{"formula": "KLuP₂O₇ (potassium lutetium pyrophosphate)", "sg": "P2₁/c", "xc": "DFT (r2SCAN)", "electron occupation of the 3p subshell per phosphorus atom": 1.1, "VBM-referenced center of mass of the occupied P 3p partial DOS [eV]": -5.01, "electron occupation of the 2p subshell per oxygen atom": 5.0, "VBM-referenced center of mass of the occupied O 2p partial DOS [eV]": -2.61}
{"formula": "Ba2CoPtN", "sg": "P4/mmm", "xc": "DFT (r2SCAN)", "electron occupation of the 5p subshell per barium atom": 6.0, "barium 5p band centre (filled states only, Fermi level at zero) [eV]": -13.15, "electron occupation of the 3d subshell per cobalt atom": 7.6, "cobalt 3d band centre (filled states only, Fermi level at zero) [eV]": -1.82, "electron occupation of the 5d subshell per platinum atom": 9.5, "platinum 5d band centre (filled states only, Fermi level at zero) [eV]": -1.90}
{"formula": "Cu1 Ga3 Zr2", "sg": "P6₃/mmc", "xc": "DFT (r2SCAN)", "electron occupation of the 4d subshell per zirconium atom": 3.1, "zirconium 4d band centre (filled states only, Fermi level at zero) [eV]": -1.86, "electron occupation of the 3d subshell per copper atom": 9.7, "copper 3d band centre (filled states only, Fermi level at zero) [eV]": -3.50, "electron occupation of the 4s subshell per gallium atom": 1.0, "gallium 4s band centre (filled states only, Fermi level at zero) [eV]": -7.19}
{"formula": "YIr2CuB", "sg": "P4/mmm", "xc": "DFT (r2SCAN)", "electron occupation of the 4d subshell per yttrium atom": 2.0, "yttrium 4d band centre (filled states only, Fermi level at zero) [eV]": -3.64, "electron occupation of the 5d subshell per iridium atom": 8.0, "iridium 5d band centre (filled states only, Fermi level at zero) [eV]": -3.40, "electron occupation of the 3d subshell per copper atom": 9.7, "copper 3d band centre (filled states only, Fermi level at zero) [eV]": -3.68}
{"formula": "Pb1 Pd2 Sc1", "sg": "Fm-3m", "xc": "DFT (r2SCAN)", "electron occupation of the 6p subshell per lead atom": 3.0, "lead 6p band centre (filled states only, Fermi level at zero) [eV]": -3.27}
{"formula": "C14H28Li4O20", "sg": "P-1", "xc": "r2SCAN+rVV10", "electron occupation of the 1s subshell per hydrogen atom": 0.4, "VBM-referenced center of mass of the occupied H 1s partial DOS [eV]": -6.99, "electron occupation of the 2p subshell per carbon atom": 2.5, "VBM-referenced center of mass of the occupied C 2p partial DOS [eV]": -5.09, "electron occupation of the 2p subshell per oxygen atom": 4.9, "VBM-referenced center of mass of the occupied O 2p partial DOS [eV]": -3.91}
{"formula": "Cs4 O12 Pb1 U3", "sg": "Im-3m", "xc": "DFT (r2SCAN)", "electron occupation of the 5p subshell per cesium atom": 5.9, "VBM-referenced center of mass of the occupied Cs 5p partial DOS [eV]": -6.29, "electron occupation of the 6s subshell per lead atom": 1.8, "VBM-referenced center of mass of the occupied Pb 6s partial DOS [eV]": -5.65, "electron occupation of the 6p subshell per lead atom": 0.9, "VBM-referenced center of mass of the occupied Pb 6p partial DOS [eV]": -3.31}
{"formula": "H6 O1 Si2", "sg": "P2₁2₁2₁", "xc": "r2SCAN+rVV10", "electron occupation of the 1s subshell per hydrogen atom": 1.1, "VBM-referenced center of mass of the occupied H 1s partial DOS [eV]": -2.21, "electron occupation of the 3p subshell per silicon atom": 2.0, "VBM-referenced center of mass of the occupied Si 3p partial DOS [eV]": -2.31, "electron occupation of the 2p subshell per oxygen atom": 5.2, "VBM-referenced center of mass of the occupied O 2p partial DOS [eV]": -3.02}
{"formula": "K3 Np1 Se6 V2", "sg": "C2/m", "xc": "r2SCAN+rVV10", "electron occupation of the 3p subshell per potassium atom": 6.0, "potassium 3p band centre (filled states only, Fermi level at zero) [eV]": -14.36, "electron occupation of the 6d subshell per neptunium atom": 2.3, "electron occupation of the 5f subshell per neptunium atom": 4.0, "neptunium 5f band centre (filled states only, Fermi level at zero) [eV]": -1.08, "electron occupation of the 3d subshell per vanadium atom": 3.6}
{"formula": "La3 Rb3 S8 U1", "sg": "R-3m", "xc": "r2SCAN+rVV10", "electron occupation of the 4p subshell per rubidium atom": 6.0, "VBM-referenced center of mass of the occupied Rb 4p partial DOS [eV]": -11.34, "electron occupation of the 5d subshell per lanthanum atom": 1.7, "electron occupation of the 4f subshell per lanthanum atom": 0.2, "VBM-referenced center of mass of the occupied La 4f partial DOS [eV]": -2.18, "electron occupation of the 6d subshell per uranium atom": 2.3}
{"formula": "C₁₅H₁₂FN₃O₂", "sg": "P-1", "xc": "r2SCAN+rVV10", "electron occupation of the 2p subshell per nitrogen atom": 3.8, "VBM-referenced center of mass of the occupied N 2p partial DOS [eV]": -4.21, "electron occupation of the 2p subshell per fluorine atom": 5.3, "VBM-referenced center of mass of the occupied F 2p partial DOS [eV]": -5.94}
{"formula": "Al3 Pt1 Sc3 Sn2", "sg": "P-62m", "xc": "DFT (r2SCAN)", "electron occupation of the 5s subshell per tin atom": 1.3, "tin 5s band centre (filled states only, Fermi level at zero) [eV]": -8.50, "electron occupation of the 5p subshell per tin atom": 3.2, "tin 5p band centre (filled states only, Fermi level at zero) [eV]": -3.34}
{"formula": "Li₂SnF₆ (lithium hexafluorostannate)", "sg": "P4₂/mnm", "xc": "DFT (r2SCAN)", "electron occupation of the 5s subshell per tin atom": 0.5, "VBM-referenced center of mass of the occupied Sn 5s partial DOS [eV]": -5.26, "electron occupation of the 5p subshell per tin atom": 0.7, "VBM-referenced center of mass of the occupied Sn 5p partial DOS [eV]": -2.97, "electron occupation of the 2p subshell per fluorine atom": 5.7, "VBM-referenced center of mass of the occupied F 2p partial DOS [eV]": -1.39}
{"formula": "Sc2PdGa", "sg": "P4/mmm", "xc": "DFT (r2SCAN)", "electron occupation of the 4p subshell per gallium atom": 2.6, "gallium 4p band centre (filled states only, Fermi level at zero) [eV]": -2.45}
{"formula": "Al4 Au1 Co1 Y2", "sg": "Amm2", "xc": "DFT (r2SCAN)", "electron occupation of the 4d subshell per yttrium atom": 2.1, "yttrium 4d band centre (filled states only, Fermi level at zero) [eV]": -2.20, "electron occupation of the 3d subshell per cobalt atom": 8.0, "cobalt 3d band centre (filled states only, Fermi level at zero) [eV]": -1.38, "electron occupation of the 5d subshell per gold atom": 9.5, "gold 5d band centre (filled states only, Fermi level at zero) [eV]": -6.09}
{"formula": "Zr6Ga2B", "sg": "P-62m", "xc": "DFT (r2SCAN)", "electron occupation of the 2p subshell per boron atom": 2.6, "boron 2p band centre (filled states only, Fermi level at zero) [eV]": -2.02}
{"formula": "K1 O4 Tl2 V1", "sg": "Pmn2₁", "xc": "r2SCAN+rVV10", "electron occupation of the 3d subshell per vanadium atom": 3.0, "VBM-referenced center of mass of the occupied V 3d partial DOS [eV]": -3.64, "electron occupation of the 2p subshell per oxygen atom": 4.9, "VBM-referenced center of mass of the occupied O 2p partial DOS [eV]": -2.71}
{"formula": "Mg5Pd2ZnIn2", "sg": "P4/mbm", "xc": "DFT (r2SCAN)", "electron occupation of the 5p subshell per indium atom": 3.0, "indium 5p band centre (filled states only, Fermi level at zero) [eV]": -2.71}
{"formula": "TiPt9In2", "sg": "P4/mmm", "xc": "DFT (r2SCAN)", "electron occupation of the 3d subshell per titanium atom": 2.7, "titanium 3d band centre (filled states only, Fermi level at zero) [eV]": -3.01, "electron occupation of the 5d subshell per platinum atom": 9.0, "platinum 5d band centre (filled states only, Fermi level at zero) [eV]": -3.37, "electron occupation of the 5s subshell per indium atom": 1.2, "indium 5s band centre (filled states only, Fermi level at zero) [eV]": -6.34}
{"formula": "Au1 La2 Pt1 Zn4", "sg": "Amm2", "xc": "DFT (r2SCAN)", "electron occupation of the 5d subshell per gold atom": 9.6, "gold 5d band centre (filled states only, Fermi level at zero) [eV]": -5.21, "electron occupation of the 3d subshell per zinc atom": 10, "zinc 3d band centre (filled states only, Fermi level at zero) [eV]": -7.38}
{"formula": "I7 Nb3 Te1", "sg": "P3m1", "xc": "r2SCAN+rVV10", "electron occupation of the 4d subshell per niobium atom": 4.2, "VBM-referenced center of mass of the occupied Nb 4d partial DOS [eV]": -2.06, "electron occupation of the 5s subshell per tellurium atom": 1.8, "VBM-referenced center of mass of the occupied Te 5s partial DOS [eV]": -10.84, "electron occupation of the 5p subshell per tellurium atom": 4.1, "VBM-referenced center of mass of the occupied Te 5p partial DOS [eV]": -2.44}
{"formula": "Ca1 La1 Mg17", "sg": "R3m", "xc": "DFT (r2SCAN)", "electron occupation of the 5d subshell per lanthanum atom": 3.1, "lanthanum 5d band centre (filled states only, Fermi level at zero) [eV]": -1.16, "electron occupation of the 4f subshell per lanthanum atom": 0.1, "lanthanum 4f band centre (filled states only, Fermi level at zero) [eV]": -0.81}
{"formula": "Ti2 V5 W5", "sg": "P3m1", "xc": "DFT (r2SCAN)", "electron occupation of the 3d subshell per titanium atom": 2.9, "titanium 3d band centre (filled states only, Fermi level at zero) [eV]": -1.65, "electron occupation of the 3d subshell per vanadium atom": 3.9, "vanadium 3d band centre (filled states only, Fermi level at zero) [eV]": -1.47, "electron occupation of the 5d subshell per tungsten atom": 5.1, "tungsten 5d band centre (filled states only, Fermi level at zero) [eV]": -2.21}
{"formula": "Am1 O6 Ra2 W1", "sg": "Fm-3m", "xc": "r2SCAN+U", "electron occupation of the 2p subshell per oxygen atom": 4.9, "oxygen 2p band centre (filled states only, Fermi level at zero) [eV]": -4.85}
{"formula": "Cr3Rh3Ir2", "sg": "Immm", "xc": "DFT (r2SCAN)", "electron occupation of the 3d subshell per chromium atom": 4.9, "chromium 3d band centre (filled states only, Fermi level at zero) [eV]": -2.10, "electron occupation of the 4d subshell per rhodium atom": 8.2, "rhodium 4d band centre (filled states only, Fermi level at zero) [eV]": -2.96, "electron occupation of the 5d subshell per iridium atom": 7.9, "iridium 5d band centre (filled states only, Fermi level at zero) [eV]": -3.60}
{"formula": "stannite copper iron tin sulphide", "xc": "DFT (r2SCAN)", "electron occupation of the 5p subshell per tin atom": 2.0, "electron occupation of the 3p subshell per sulfur atom": 4.8, "VBM-referenced center of mass of the occupied S 3p partial DOS [eV]": -4.29}
{"formula": "Ag4 Bi1 Sb1", "sg": "F-43m", "xc": "DFT (r2SCAN)", "electron occupation of the 4d subshell per silver atom": 9.9, "silver 4d band centre (filled states only, Fermi level at zero) [eV]": -4.76, "electron occupation of the 6s subshell per bismuth atom": 2.0, "bismuth 6s band centre (filled states only, Fermi level at zero) [eV]": -10.98, "electron occupation of the 6p subshell per bismuth atom": 3.3, "bismuth 6p band centre (filled states only, Fermi level at zero) [eV]": -3.21}
{"formula": "Br6 K2 S1", "sg": "Fm-3m", "xc": "r2SCAN+rVV10", "electron occupation of the 3p subshell per potassium atom": 6.0, "VBM-referenced center of mass of the occupied K 3p partial DOS [eV]": -12.37, "electron occupation of the 3p subshell per sulfur atom": 3.4, "electron occupation of the 4p subshell per bromine atom": 5.3, "VBM-referenced center of mass of the occupied Br 4p partial DOS [eV]": -1.51}
{"formula": "C₈H₄ClF₃N₄", "sg": "P2₁2₁2₁", "xc": "r2SCAN+rVV10", "electron occupation of the 3p subshell per chlorine atom": 5.0, "VBM-referenced center of mass of the occupied Cl 3p partial DOS [eV]": -2.67, "electron occupation of the 2p subshell per fluorine atom": 5.1, "VBM-referenced center of mass of the occupied F 2p partial DOS [eV]": -5.53}
{"formula": "Ca2 Mn1 Se3", "sg": "Pnma", "xc": "DFT (r2SCAN)", "electron occupation of the 3d subshell per manganese atom": 5.4, "VBM-referenced center of mass of the occupied Mn 3d partial DOS [eV]": -2.57, "electron occupation of the 4p subshell per selenium atom": 5.3, "VBM-referenced center of mass of the occupied Se 4p partial DOS [eV]": -2.25}
{"formula": "C1 Mg1 Sc3", "sg": "Pm-3m", "xc": "DFT (r2SCAN)", "electron occupation of the 3d subshell per scandium atom": 1.8, "scandium 3d band centre (filled states only, Fermi level at zero) [eV]": -1.34, "electron occupation of the 2p subshell per carbon atom": 3.6, "carbon 2p band centre (filled states only, Fermi level at zero) [eV]": -2.31}
{"formula": "Cu1 Ni3 Sb4 Sr2", "sg": "P-4m2", "xc": "DFT (r2SCAN)", "electron occupation of the 5p subshell per antimony atom": 4.0, "antimony 5p band centre (filled states only, Fermi level at zero) [eV]": -3.40}